Calculated properties

hcp Cu / r²SCAN (remark: doubtful: two programs disagree under PBEsol) / bulk elastic modulus: 161 GPa [observed: Cu (fcc, Fm-3m): bulk modulus = 140 GPa]
LaInSe$_{2}$ (P2$_{1}$/m) / PET-OMAD-S (machine-learned potential) / bulk elastic modulus: 50 GPa
Ra$_{2}$LuBiO$_{6}$ (Fm$\bar{3}$m) / GGA-PBEsol / bulk elastic modulus: 129 GPa
NbVNi$_{2}$ (Imma) / GGA-PBEsol / bulk elastic modulus: 213 GPa